Calculated properties

- (001)-oriented B1 PuSb surface, 6.2 Å film: WC net magnetic moment μ 2.53 Bohr magnetons per atom